{"compound": "dolomite C2CaMgO6", "space_group": "R-3", "system": "biaxially strained by -2.4% in the (0001) plane", "method": "HSE06@PBE", "computed Eg (direct) [eV]": 7.668}
{"compound": "h-ScN", "space_group": "P63/mmc", "system": "started as wurtzite", "lab value": "ScN (rock-salt, Fm-3m): smallest direct gap = 2.1 eV", "method": "PBE0", "computed Eg (direct) [eV]": 3.023}
{"compound": "Ga2AlAs2Sb", "space_group": "P3m1", "method": "hybrid DFT (HSE06)", "computed Eg (direct) [eV]": 0.691}
{"compound": "O6Si2Ti", "space_group": "C222", "method": "hybrid DFT (HSE06)", "computed Eg (direct) [eV]": 6.087}